isolated Pt adatom at the B-type step (triangular microfacet) on Hf(0001)
functional: transition-state theory on PBEsol
remark: the same calculation in r2SCAN+rVV10 missed its lab check on barriers; the prefactor is assumed, and may be tenfold off
rate per path of descending the step by exchange (25 °C): 6.7 s⁻¹
rate per path of descending the step by exchange (100 °C): 1400 s⁻¹
rate per path of descending the step by exchange (250 °C): 580000 s⁻¹
rate per path of descending the step by exchange (400 °C): 1.7e+07 s⁻¹

silicon carbide (SiC) (space group P63mc), C primary knock-on atom (PKA), 4H polytype, PKA on one of the inequivalent sites with 4 Si nearest neighbors, 192-atom supercell at 0 K, recoil along [-1 0.52 0.48 0.73], 45° from the direction to a bonded neighbor, impact parameter 0.9 Å with the Si atom 4.3 Å ahead, single trajectory at a PKA energy of 27.1 eV
functional: PBEsol on r2SCAN geometries
remark: not checked against measurements
potential energy over the perfect crystal's (at the trajectory's highest frame): 21.37 eV

InGaZnO4 (amorphous, quench rate = 3 K/ps), O atom (bonded to 1 In, 2 Ga and 1 Zn; 2.59 Å from the defect) at an O vacancy holding one H (charge -1; as H on metal; the missing O was bonded to 2 Ga and 2 Zn; nearest metals Ga at 1.6 Å, Zn at 1.7 Å, Zn at 2.0 Å, Ga at 2.5 Å and Zn at 3.4 Å)
functional: LAK on r2SCAN geometries
remark: such values missed their lab check; a learned potential made the glass; it may ionize in a larger cell; metals trap two of the electrons, and in HSE06 such forms are almost never as stable as charge +1
quadrupole coupling C_Q of ¹⁷O: -3.98 MHz

the reaction SiH4* + Cl* → SiH3* + HCl* on Ru(0001) precovered with 5.9 Cl per nm², 1.02 nm² cell
functional: harmonic transition-state theory on RPBE//rev-vdW-DF2
remark: may be too fast, as any rise to the separated fragments isn't counted
log10 of the backward rate constant in s⁻¹ (300 °C, per site at unit coverages): 2.7

diamond (carbon), Ge_C-Vac_C complex, charge -1, spin 1/2, about C2h symmetry, nucleus: C with 3 C at 1.50 to 1.53 Å and 1 Ge at 2.02 Å, with the most spin, mean of 4 alike
functional: HSE
isotropic ¹³C hyperfine coupling a: 82.5 MHz
axial ¹³C hyperfine coupling b (A∥ = a + 2b): 22.1 MHz
net spin on the atom (in its Voronoi cell): 0.191 electrons
net s spin on the atom (in its PAW sphere): 0.015 electrons
net p spin on the atom (in its PAW sphere): 0.121 electrons

loss of one O atom from adsorbed CH3CCHC(CH3)O to the surface, forming CH3CCHCCH3* and O*, on Al-terminated Ni2Al3(10-11)
functional: optB88-vdW//rev-vdW-DF2
remark: not checked against measurements
reaction energy (each species adsorbed separately): -1.63 eV

α-cristobalite SiO2(101) with 4.9 single silanols per nm², etch step (*O)3SiF + HF(g) + H2O(g) → (*O)2SiF2 + *OH + H2O(g) (HF breaking the Si-O back bond, with H2O as the proton's relay; biaxially strained by +4%), 1.76 nm² cell
functional: rev-vdW-DF2//r2SCAN+rVV10
remark: r2SCAN+rVV10 missed its lab check on barriers
activation barrier (from the adsorbed state): 1.07 eV
transition-state energy (relative to the separated reactants): -0.27 eV
reverse barrier (from the adsorbed products): 0.54 eV
overall barrier (largest rise from any state to a later one, desorption included): 1.14 eV

bilayer of GaSe-type Ga2SSe (S-Ga-Ga-Se from the bottom) with its upper layer shifted 1/6 of the cell's long diagonal from AbbA AccA stacking, sites lettered from the bottom, anions in capitals, AbbA BaaB is at 1/3
functional: r2SCAN+rVV10
remark: not checked against measurements
energy relative to AbbA BaaB stacking: 39.96 meV per unit cell
interlayer spacing between the facing atomic planes: 3.616 Å
electrostatic potential step (vacuum above minus below): 441.4 mV

γ-InSe in space group R3m with Br on 6.25% of its Se sites, N(Br) = 1.1×10²¹ cm⁻³, bulk layered crystal, ordered array of neutral dopants, site bonded to 3 In in the upper half of its layer (along z), undoped r2SCAN+rVV10 lattice, site symmetry 3m, no SOC
functional: TASK on r2SCAN+rVV10 geometries
remark: not checked against measurements; another form is close in energy, and other methods may prefer it; its carriers are neither clearly free nor bound
shift on doping of the lowest level into which the conduction band edge splits (minority spin): -0.082 eV
spectral weight of the lowest level into which the conduction band edge splits (minority spin): 79 %
shift on doping of the second-lowest level into which the conduction band edge splits (minority spin): 0.290 eV
spectral weight of the second-lowest level into which the conduction band edge splits (minority spin): 19 %

β-phase Si3N4 (0001) surface with areal densities of 6.0 NH2/nm² and 6.0 NH/nm², band of the bend of NH bonded to two Si (the highest in wavenumber of 3 such; one mode per cell) at the reacting site after the step N-H* + B2H6 → N-B2H5* + H2, supercell cross-section 1.5 nm²
functional: rev-vdW-DF2
remark: such values missed their lab check in r2SCAN+rVV10; the product may have lower forms
harmonic wavenumber: 1208 cm-1

Al2SbAs (space group P-4m2), interstitial Na, an ordered alloy
functional: r2SCAN+rVV10 with HSE06 band edges
remark: a lower state may be missing
highest stable charge: 1 e
lowest stable charge: 0.00 e

titanium nitride (TiN) (space group Fm-3m), suspended (100)-oriented film, 1.06 nm in thickness,, thickness: 5 atomic layers, top-side adsorbate: ordered O at 5.6 atoms/nm², temperature: 300 K, transport direction: [011]
functional: RPBE on rescaled r2SCAN geometries
remark: not checked against measurements; partly reconstructed from the ideal cut
ballistic conductance per width (Fermi level shifted by -0.2 eV): 11.8 G₀/nm
ballistic conductance per width (Fermi level shifted by -0.1 eV): 12.2 G₀/nm
ballistic conductance per width (Fermi level shifted by +0.1 eV): 14.2 G₀/nm
ballistic conductance per width (Fermi level shifted by +0.2 eV): 15.6 G₀/nm

A-type lanthana, C_O defect, spin-polarized, total moment 0 μB at charge state +4 and 1 μB at charge state +3, not the lowest-energy structure but a metastable one at charge state +4
functional: r²SCAN
remark: one charge is never the lowest (negative U); the host also self-traps holes; such energies were too low in their lab check
vertical emission energy if radiative (hole capture at charge +3): 0.70 eV
vertical photoionization energy (hole release from charge +4): 3.10 eV

acid-promoted Si-O bond cleavage of Si(CH2OH)(OH)2-OSiH3 by H3O⁺ in aqueous solution, a cluster model for low-k dielectrics and silane monolayers, microsolvated by 3 extra waters, 1 mol/L etchant, associative route
functional: ωB97M-V/C-PCM//B3LYP-D4
remark: this method missed its lab check; in ωB97M-V/SMD it lies below a neighboring minimum, so is no barrier from that side; probably too high, as the hydronium must stay beside the bond
Gibbs energy of the first transition state relative to the separated reactants (Si-O forms and 2 H transfers, 25 °C): 74.0 kJ/mol
Gibbs energy of the second transition state relative to the separated reactants (Si-O breaks and H transfer, 25 °C): 73.8 kJ/mol

(Sc, W)-codoped t-ZrO2 (P42/nmc) with dopants on 12.5% and 6.25% of cation sites, respectively, σ = 0, single SQS configuration, Zr26Sc4W2O64
functional: r2SCAN+rVV10
effective coordination number of Sc: 6.4
mean bond length of Sc: 2.157 Å
effective coordination number of Zr: 6.6
mean bond length of Zr: 2.150 Å
effective coordination number of W: 5.1
mean bond length of W: 1.875 Å

gaseous W(CO)5(N2), name: pentacarbonyl(dinitrogen)tungsten
functional: binary-encounter-Bethe (BEB) theory on G0W0 levels//ωB97X-D3(BJ)
remark: not checked against measurements
electron-impact ionization rate coefficient (Maxwellian electrons, kT = 2 eV): 1.1e-15 m³/s
electron-impact ionization rate coefficient (Maxwellian electrons, kT = 3 eV): 6.2e-15 m³/s
electron-impact ionization rate coefficient (Maxwellian electrons, kT = 5 eV): 3.2e-14 m³/s
electron-impact ionization rate coefficient (Maxwellian electrons, kT = 10 eV): 1.6e-13 m³/s